Calculations on the reaction AlH(CH3)Br* → AlHBr* + CH3* on Al-terminated Al3Ta(110) with r2SCAN+rVV10//rev-vdW-DF2 (remark: this method puts whole depositions too far uphill) yield a ΔE of reaction with adsorbates at infinite separation of 0.79 eV. With LAK on r2SCAN geometries, we obtain for a Ga atom (neighbours O at 1.82, 1.83, 1.90 and 1.93 Å; nearest metal Ga at 3.01 Å; 3.19 Å from the defect) at interstitial H (charge 0; as H on metal; nearest metals Zn at 1.7 Å, Zn at 2.8 Å, Ga at 3.2 Å, Ga at 3.3 Å and Ga at 3.4 Å) in amorphous Ga-Zn-O with Ga:Zn = 2:1 (remark: a learned potential made the glass; the isotropic part lacks core polarization; this form is never the stable one in HSE06) a ⁶⁹Ga isotropic hyperfine coupling constant of -6.8 MHz, a gallium-69 principal hyperfine value of least magnitude of -6.5 MHz, a ⁶⁹Ga hyperfine coupling Ayy (intermediate-magnitude principal value) of -6.8 MHz and a ⁶⁹Ga hyperfine tensor eigenvalue of greatest magnitude of -7.2 MHz. With HSE06 (partly with r2SCAN force constants) + T-matrix and Boltzmann transport, we obtain for a substitutional Sn impurity at the P site (SnP) in GaP (gallium phosphide) (charge state -1, free-carrier scattering neglected, defect concentration 1 × 10²⁰ cm⁻³) (remark: the same calculation in r2SCAN missed its lab check on dopants that give free carriers; the defect's scattering is probably a little low) an avg. phonon-defect relaxation rate 1/τ_def (f = 0.5 THz) of 0.019 ns⁻¹, an avg. phonon-defect relaxation rate 1/τ_def (f = 1 THz) of 0.40 ns⁻¹, an avg. phonon-defect relaxation rate 1/τ_def (f = 1.5 THz) of 4.1 ns⁻¹, an avg. phonon-defect relaxation rate 1/τ_def (f = 2 THz) of 72 ns⁻¹ and an avg. phonon-defect relaxation rate 1/τ_def (f = 3 THz) of 80 ns⁻¹. Calculations on the surface reaction AlHI_ads → AlH_ads + I_ads on CoAl(110), Al/Co termination with harmonic transition-state theory on optB88-vdW//rev-vdW-DF2 (remark: the same calculation in rev-vdW-DF2 missed its lab check on barriers) yield a log10(kf/s⁻¹) at 200 °C of 6.2, a log10(kf/s⁻¹) at 300 °C of 7.3, a log10(kf/s⁻¹) at 400 °C of 8.0 and a log10(k_rev/s⁻¹) at 300 °C, per site at unit coverages of 6.9. Calculations on tricarbonyl(trimethylenemethane)ruthenium adsorbed on a full inhibitor layer of acetic acid (bound by AcOH + OH* → C2H3O2* + H2O; 6.7 per nm²) on amorphous HfO2 surface bearing 6.7 OH groups per nm² (10 Pa gas pressure, 1.19 nm² cell) with transition-state theory on r2SCAN+rVV10 (remark: not checked against measurements; one patch of a glass that a learned potential made; with estimated vibrations) yield a log10 of the equilibrium fractional coverage by the intact molecule at 250 °C, ignoring reactions of -8.3. With RPBE//rev-vdW-DF2, we obtain for formation of cyclo[C(CH2CH3)CH2CH2CH2CH]* and H* from cyclo[C(CH2CH3)CH2CH2CH2CH2]* on the Ru(10-15) facet (remark: not checked against measurements) a ΔE of reaction with adsorbates at infinite separation of -0.67 eV. With GGA-PBEsol, we obtain for a Na interstitial defect (Na(i)) in GaAs (gallium arsenide) (at the energy minimum of the migration path) (remark: the same calculation in r2SCAN missed its lab check) a diagonal component of the isotropic elastic dipole tensor, P11 = P22 = P33 (charge state +1, EF at VBM, positive for lattice expansion) of 7.3 eV. Calculations on an added Ru atom in a-La2Si2O7 (averaged over the lowest-energy site in each cell) with r²SCAN (remark: not checked against measurements; a learned potential made the glass) yield an ε(3+/4+) − Ev of 1.01 eV, an ε(2+/3+) − Ev of 1.59 eV, an ε(+/2+) − Ev of 2.57 eV, an ε(0/+) − Ev of 2.83 eV and an ε(−/0) − Ev of 3.61 eV. Calculations on the band of the Si-O stretch of O bonded to Ru and Si (one mode per cell) at the reacting site after the step O-H* + Ru(EtCp)(dmpd) → O-Ru(EtCp)* + Hdmpd (dmpd = 2,4-dimethylpentadienyl) on α-cristobalite SiO2(101) with 4.9 single silanols per nm² (1.6 nm² cell) with GGA-PBEsol (remark: not checked against measurements; the product may have lower forms) yield an infrared band strength per cell for out-of-plane polarisation of 170 km/mol. Calculations on the third intermediate in the aqueous cleavage of the Si-Si bond of SiH2-SiH2 in the ring SiH2(SiH2)3 (a cluster model of amorphous silicon) by F⁻ (3 further explicit waters, etchant at 1 mol/L, associative path; at this point: with the bond broken and a new group on the center) with B3LYP-D4/C-PCM yield a distance between the central Si and the leaving Si of 5.301 angstrom. Calculations on the gas-phase reaction Te(OEt)2 → TeH(OEt) + MeCHO with CCSD(T)//PBE0-D3(BJ) (remark: not checked against measurements) yield a ΔH(298 K) of reaction of 47.0 kJ/mol. Calculations on Ti on In's site next to interstitial O in bixbyite In2O3 in Ia-3 (in its lowest form at each charge) with r²SCAN (remark: not checked against measurements) yield an ε(−/+) − Ev of 1.39 eV, a rate of change with pressure of ET − EV for the (+1/-1) level of 9 meV/GPa and a pressure coefficient of the depth of the (+1/-1) charge transition level below the conduction band edge of 24 meV/GPa. Calculations on the aqueous [Zr(OH)3(H2O)3]⁺ ion (dist. oct., spin mult. 1) with B3LYP-D4/C-PCM with no outer waters yield a highest harmonic vibrational frequency of 3834 cm⁻¹. Calculations on TiI* → Ti* + I* on Al-terminated Al3Ti(110) with harmonic transition-state theory on optB88-vdW//rev-vdW-DF2 (remark: the same calculation in rev-vdW-DF2 missed its lab check on barriers) yield a log10(kf/s⁻¹) at 200 °C of 3.5, a log10(kf/s⁻¹) at 300 °C of 5.1, a log10(kf/s⁻¹) at 400 °C of 6.1 and a log10(k_rev/s⁻¹) at 300 °C, per site at unit coverages of 11.6. With r2SCAN-D4//ωB97X-D3(BJ), we obtain for the reactant complex of the gas-phase abstraction Ru(cymene)(chd) + H → Ru(cyclo[C(C(CH3)2)CHCHC(CH3)CHCH])(chd) + H2 (doublet; chd: 1,3-cyclohexadiene, cymene: p-cymene) (remark: not checked against measurements) an enthalpy relative to the separated reactants at 298 K of -94.8 kJ/mol. Calculations on the etch step *Al + *OH + HBr(g) → *Al-Br + H2O(g) (HBr turning OH into H2O) on hydroxylated (0001) surface of α-Al2O3 with a bridging OH density of 15.3 nm⁻² (1.37 nm² surface cell) with RPBE//r2SCAN+rVV10 (remark: not checked against measurements) yield a reaction energy ΔE = E(separated products) − E(separated reactants) of 0.25 eV and an energy of reaction at the most favorable site found, from isolated reactants to desorbed products of 0.26 eV. With HISS, we obtain for interstitial hydrogen near the SiO2-on-Si0.75Ge0.25(001) interface, Si0.75Ge0.25 strained to Si (1.9 Å inside a-SiO2 from interface 2, coordinated by 1 O (q = +1) or 1 Si (q = -1)) (remark: one site in one model; a metastable level in HSE06; a lower state of another sort isn't counted; the H stays a proton, with its electrons on the stack's own atoms; the same calculation in HSE06 missed its lab check) a trap energy ET − EV for the +1/0 transition, with respect to the Si0.75Ge0.25 valence band of 0.94 eV. Calculations on Lu-doped wurtzite GaN with Lu on 16.7% of cation sites ((0001) film, biaxial strain ε = 0%, one quasi-random cation arrangement in a Ga40Lu8N48 cell) with DFT-LDA (remark: not checked against measurements) yield a static relative permittivity εr normal to c at constant strain of 10.27 and a κ33 (static, fixed strain) of 11.88. With HSE06-D3(BJ)//r2SCAN+rVV10, we obtain for the reaction Si-H* + AlCl3 → Si-AlCl2* + HCl (ligand exchange on a hydrogen-ended surface) on H-passivated Si(111) with a single H on every outermost Si atom (1.15 nm² supercell) (remark: not checked against measurements) an initial-state adsorption energy ΔE_ads (negative if energetically favourable) of -0.81 eV, a reaction energy after byproduct desorption, relative to the separated reactants of 0.70 eV, a relative energy of the adsorbed product state before desorption (separated reactants = 0) of 0.20 eV and an energy of desorption of the volatile reaction product of 0.50 eV. With DD-PBE0, we obtain for the N2 interstitial in melt-quenched amorphous InGaZnO4 (quench rate: 3 K/ps) (at a site beside a void where it rests at charge 0 as an N2 molecule, with N bonded to Zn at 2.18 Å, and N bonded to In at 2.42 Å, Fermi level at the conduction band minimum, against N2 gas) (remark: a learned potential made the glass; not checked against measurements; without dispersion; one site in one model) a formation energy at charge 0 of 1.51 eV. Calculations on inward hopping of S atoms at the Al-terminated (001) facet of θ-CuAl2 (1.4 S atoms/nm², from its most stable site on the surface to that 2.15 to 5 Å deep) with BEEF-vdW + harmonic transition-state theory on rescaled rev-vdW-DF2 geometries and vibrations (remark: not checked against measurements; rough, as the saddle is mainly a motion of other atoms) yield a common logarithm of the first-order rate constant (s⁻¹) at 200 °C of -26.3, a common logarithm of the first-order rate constant (s⁻¹) at 300 °C of -19.5 and a common logarithm of the first-order rate constant (s⁻¹) at 400 °C of -14.7. Calculations on the reaction COH* → OH* + C* on Si-terminated CoSi2(111) with harmonic transition-state theory on rev-vdW-DF2 (remark: this method missed its lab check on barriers) yield a log10(kf/s⁻¹) at 200 °C of 3.0, a log10(kf/s⁻¹) at 300 °C of 4.7 and a log10(kf/s⁻¹) at 400 °C of 5.9. Calculations on the reaction SiH2Br2(g) + e⁻ → SiH2Br(g) + Br⁻(g) with B2GP-PLYP-D3(BJ)//ωB97X-D3(BJ) (remark: not checked against measurements) yield a thermochemical onset at 0 K of 0.65 eV. Calculations on a substitutional Mn impurity at the Si site (MnSi) in beta-Si3N4 in P63/m (charge +1, spin 1, about Cs symmetry, nucleus: Mn with 4 N at 1.74 to 1.78 Å, part of the defect and with the most spin) with PBEsol on HSE06 geometries yield a ∫(ρ↑ − ρ↓) dV over the atom's Voronoi cell of 1.650 electrons.